Computed values

[r2SCAN+rVV10 shifted to the HSE06 gap] GaNpSn2Br8 (P2/m): zero-frequency electronic refractive index = 2.13, optical dielectric constant = 4.53, refractive index n (λ = 589 nm) = 2.24, long-wavelength Δn = 0.025, Δn at 589 nm = 0.053, Abbe number = 13
[r2SCAN+rVV10] melt-quenched amorphous Si0.78C0.22 (ρ = 2.515 g/cm³) (remark: a learned potential made the glass; the Young's modulus and mean bond length missed their lab checks): average coordination number = 3.948
[r2SCAN+rVV10] Cl2 Pu1 S2 Tl2 (Cmcm, No. 63): formation energy per atom = -1.40 eV/atom
[r2SCAN] Y5AlSi2 (yttrium aluminum silicide) (I4/mcm, No. 140): net magnetic moment μ = 0.00 μB per atom
[r2SCAN+rVV10] RbGdCdTe3 (rubidium gadolinium cadmium telluride) (Cmcm, No. 63): θ_CW = -5.8 K
[r2SCAN with spin–orbit coupling] Ru-Fe-Al compound Ru2FeAl (P4/mmm, No. 123): m_L(Ru) with spins along the c direction = -0.023 μ_B
[r2SCAN+rVV10] CuVO4 (copper vanadium oxide) (Imma, No. 74), at T = 600 K: frequency ω at which the normalized cumulative κ_L of 100 nm grains reaches 50% = 135 cm-1, frequency ω at which the normalized cumulative κ_L of 100 nm grains reaches 90% = 454 cm-1
[r2SCAN] PrCo4B4 (P42/n): electric field gradient V_zz at Co = 1.77 ×10²¹ V/m², quadrupole asymmetry parameter for cobalt = 0.63, size of the Co NMR quadrupolar coupling C_Q = 18.0 MHz, highest ν_NQR(Co) = 3.70 MHz, electric field gradient V_zz at B = 1.15 ×10²¹ V/m², quadrupole asymmetry parameter for boron = 0.22